Calculations on a surface Hf atom (bonded to 3 F and 3 O, and to Cl of the adsorbate; 2.6 Å below the adsorbate-free surface's top heavy atom) beside intact adsorbed TiCl4 on amorphous HfO$_2$ with 6.7 F atoms/nm² (surface concentration Γ = 0.84 nm⁻²) with HSE06 ΔSCF on r²SCAN+rVV10 geometries (remark: its lab check passed, but had no case like this; one small patch, and a learned potential made the glass; the surface is metastable, as it has a lower form; its calibration, in a metal, may not carry over; a bond of the surface opens; less sure for a transition metal in a compound) yield a Hf 4f7/2 binding energy (referenced to the vacuum level of the adsorbate-free surface, calibrated to one measured line) of 22.28 eV.